## silicon contacted by amorphous Ti0.50Si0.50 (sample 19) with In in place of Si at site 1 of plane 2 (4 neighboring Si atoms)
r2SCAN (VASP, relaxed, spin orbit: False) results
segregation energy from the bulk: -1.76 eV
shift of the electron barrier: 0.0221 eV
volume added by the dopant: 1.63 Å³

## In for Si in plane 2 (site 2, with 1 Hf and 4 Si as neighbours) at a contact of amorphous Hf0.50Si0.50 on Si, sample 3
HSE06 + SOC results
segregation energy from the bulk: -1.57 eV
shift of the electron barrier: 0.341 eV

## amorphous Ti0.50(Si,Ge)0.50 contact to Si0.5Ge0.5 with Ge replaced by Se at film site 1 (neighbouring atoms 2 Ti, 1 Ge and 2 Si, sample 3)
PET-MAD (a learned potential, unrelaxed) results
segregation energy from the bulk: -2.15 eV

## B_Si in the film at the a-Ti0.50Si0.50/Si interface (sample 8, site 11, neighbors: 7 Ti, 2 Si)
r2SCAN (VASP, relaxed, force limit: 0.01) results
segregation energy from the bulk: -0.62 eV
shift of the electron barrier: -0.0263 eV
volume added by the dopant: -6.32 Å³

## Si-site B at the junction of amorphous Ti0.33(Si,Ge)0.67 with Si0.5Ge0.5 (sample no. 3, layer 3, site no. 1, local environment: 1 Ge, 3 Si)
PET-MAD (a learned potential, unrelaxed) results
segregation energy from the bulk: 0.0366 eV

## silicon contacted by amorphous Pt0.50Si0.50 (sample 1) with Se in place of Si at site 1 of plane 1 (4 neighboring Si atoms)
PET-MAD (a learned potential, unrelaxed) results
segregation energy from the bulk: -0.865 eV

## S substituting for Si in atomic layer 1 (site 3, coordinated by 2 Ti, 1 Ge and 2 Si) in sample 1 of an amorphous Ti0.62(Si,Ge)0.38 contact on Si0.5Ge0.5
PET-MAD (a learned potential, unrelaxed) results
segregation energy from the bulk: -1.65 eV

## Sb_Si in the film at the a-Ti0.50Si0.50/Si interface (sample 12, site 1, neighbors: 2 Ti, 2 Si)
r2SCAN (VASP, relaxed, spin orbit: False) results
segregation energy from the bulk: -1.12 eV
shift of the electron barrier: -0.0765 eV
volume added by the dopant: 10.3 Å³

## silicon contacted by amorphous Mo0.33Si0.67 (sample 1) with Al in place of Si at site 1 of plane 2 (4 neighboring Si atoms)
PET-MAD (a learned potential, unrelaxed) results
segregation energy from the bulk: -0.211 eV

## In-on-Ge defect in atomic layer 2 (site 3, next to 2 Ge and 2 Si atoms) of the Si0.5Ge0.5/amorphous Ti0.50(Si,Ge)0.50 junction, sample 1
r2SCAN (our DFT code, unrelaxed) results
segregation energy from the bulk: -0.849 eV
shift of the electron barrier: 0.421 eV

## Se dopant occupying Si site 1 in plane 1 of an amorphous Mo0.33Si0.67 contact to Si (1 Mo and 4 Si nearest neighbors, sample 1)
HSE06 + SOC results
segregation energy from the bulk: -1.64 eV
shift of the electron barrier: 0.268 eV

## Se_Si in the film at the a-Ti0.50Si0.50/Si interface (sample 10, site 4, neighbors: 5 Ti, 2 Si)
PET-MAD (a learned potential, unrelaxed) results
segregation energy from the bulk: -1.60 eV